DFT-HSE06 gives GdAuZn2Ga [I-4m2] (remark: without LO-TO splitting) a highest Γ-point phonon frequency of 234 cm^-1.
DFT-PBEsol predicts that ordered MgS0.5Te0.5 [P3m1, no. 156] has a lowest zone-centre optic mode frequency (negative when imaginary) of 60.40 cm^-1, an isotropic average of the lattice thermal conductivity tensor at room temperature of 8.606 W/mK, a κph(300 K) perpendicular to the c axis of 9.302 W/mK, a c-axis phonon thermal conductivity κph at room temperature of 7.214 W/mK and a mean κ_lat of the monoisotopic crystal at room temperature of 8.917 W/mK.
DFT-HSE06 gives HfNbP [P-62m, no. 189] a volume per atom of 17 Å3/atom.
optPBE-vdW gives Ba4Po3Te [Pm-3m, no. 221] an E_f of -1.7 eV per atom.
vdW-DF3-opt2 gives Ge7C [Cm, no. 8] a density of states N(E) averaged over approximately EF ± 0.2 eV of 0.146 states/eV per atom.
DFT-HSE06 gives Li4AuCl3 [Pm-3m, no. 221] a volume per atom of 18 Å3/atom.
DFT-r2SCAN gives ordered Ba0.75Ca0.25Se [P4/mmm, no. 123] (-1.5% uniaxial strain along [110]) a lowest zone-centre optic mode frequency (negative when imaginary) of 38.14 cm^-1, a mean electronic dielectric constant ε∞ of 4.872 and an orientationally averaged refractive index in the long-wavelength limit of 2.207.
DFT-r2SCAN gives CdAlB4 [P6/mmm, no. 191] a density ρ of 5.163 g/cm^3, a mean distance to the closest neighbouring atom of 2.023 Å and a lattice parameter a of 3.059 Å.
DFT-PBEsol gives CuZnAl4 [I41/amd, no. 141] a compression modulus of 88 GPa.
HSE06+D3(BJ) gives ordered MoSe0.5Te1.5 [Pm, no. 6] a computed bandgap energy of 0.0 eV.
DFT-HSE06 predicts that InAl3P4 [Cm] has a computed bandgap energy of 2.2 eV.
DFT-HSE06 gives YC2 (yttrium dicarbide) [Fmmm, no. 69] a computed bandgap energy of 0.0 eV. Measurements on YC2 (CaC2 type (C11a), body-centred tetragonal, I4/mmm) find a band gap of 0 eV (a metal, no gap).
r2SCAN+D3(BJ) predicts that Y2Ga2AlSb5 [R3m, no. 160] has an average electron effective mass of 0.08 m_e.
Stillinger-Weber (force field) predicts that Cd3Zn2Se2Te3 [Imm2, no. 44] (-2% biaxial strain in the (010) plane) has a volume per atom of 28 Å3/atom.
DFT-HSE06 gives HfZr2 [P6/mmm] a density of states N(E) averaged over approximately EF ± 0.2 eV of 0.526 states/eV per atom and a ⟨vF⟩ of 3.686 10⁵ m/s.
DFT-r2SCAN predicts that CsScS2 [R-3m, no. 166] has a lattice parameter a of 3.879 Å, a lattice parameter c of 23.89 Å, a density ρ of 3.873 g/cm^3 and a mean distance to the closest neighbouring atom of 2.831 Å.